Computed values

Compound; Space group; Case; Functional; Remark; Result; measured
LiZrSe2; P-3m1; -; DFT-HSE06; -; electronic density of states near the Fermi level (within about 0.4 eV) 0.337 states/eV per atom; -
ZrMoS4; Pmmn; +2.4% uniaxial strain along [100]; r2SCAN+D3(BJ); -; "electronic density of states near the Fermi level (within about 0.4 eV) 0.556 states/eV per atom; total energy per atom referenced to zero strain 5.388 meV per atom; longitudinal stress in uniaxial tension (+) or compression (−) 3.280 GPa"; -
W2Nb2GeSi7; P4mm; -; DFT-r2SCAN; -; electronic density of states near the Fermi level (within about 0.4 eV) 0.234 states/eV per atom; -
Hf2ZrTi3N6; C2/m; at 9 GPa; DFT-r2SCAN; -; electronic density of states near the Fermi level (within about 0.4 eV) 0.369 states/eV per atom; -
HfRu2TiO8; Cmm2; on the lattice of HfZr2TiO8; DFT-r2SCAN; -; electronic density of states near the Fermi level (within about 0.4 eV) 0.516 states/eV per atom; -
Hf2Zr2SeS4Te3; Pm; -; HSE06+D3(BJ); -; electronic density of states near the Fermi level (within about 0.4 eV) 0.115 states/eV per atom; -
La3LuLi4O4; I4mm; on the lattice of La3LuAg4O4; optPBE-vdW; -; electronic density of states near the Fermi level (within about 0.4 eV) 0.471 states/eV per atom; -
Sr3YAl8; P3m1; -; OFR2; -; electronic density of states near the Fermi level (within about 0.4 eV) 0.538 states/eV per atom; -
Y6AlGaSe4; C2/m; -; AM05; -; electronic density of states near the Fermi level (within about 0.4 eV) 0.289 states/eV per atom; -
FeTe; P63/mmc; -; DFT-PBEsol; -; "electronic density of states near the Fermi level (within about 0.4 eV) 0.905 states/eV per atom; spin polarization near E_F -19.64 %; maximum site-projected spin moment 1.526 μ_B"; FeTe (P4/nmm): ordered moment = 2 μB (for Fe, approximate, slightly off-stoichiometric)
HfZn3; I4/mmm; -; DFT-r2SCAN; -; "electronic density of states near the Fermi level (within about 0.4 eV) 0.294 states/eV per atom; highest zone-center phonon frequency of the computed cell 214.0 cm^-1"; -
ZrNbAlGa3; R3m; -; DFT-PBEsol; -; "electronic density of states near the Fermi level (within about 0.4 eV) 0.365 states/eV per atom; isotropic shear modulus μ (Hill approximation) 81.95 GPa; Hill Young's modulus E_H 204.9 GPa; highest zone-center phonon frequency of the computed cell 423.4 cm^-1; mixing enthalpy with respect to F-43m ZrNbAl4 and F-43m ZrNbGa4 -25.31 meV per atom; ν (Hill average) 0.250"; -
V3W2; Fmmm; -; DFT-r2SCAN; -; electronic density of states near the Fermi level (within about 0.4 eV) 1.026 states/eV per atom; -
SnWS4; P1; -; rVV10; -; electronic density of states near the Fermi level (within about 0.4 eV) 0.387 states/eV per atom; -
BaFeRuO6; P312; -; DFT-PBEsol; doubtful; "electronic density of states near the Fermi level (within about 0.4 eV) 0.447 states/eV per atom; isotropic shear modulus μ (Hill approximation) 39.52 GPa; Hill Young's modulus E_H 105.1 GPa; highest zone-center phonon frequency of the computed cell 657.7 cm^-1; maximum site-projected spin moment 1.688 μ_B; mixing enthalpy with respect to P-31m BaRu2O6 and P-31m BaFe2O6 -28.91 meV per atom"; -
Zr4Ag4Al3Ga; Imm2; -; r2SCAN+SOC; -; electronic density of states near the Fermi level (within about 0.4 eV) 0.597 states/eV per atom; -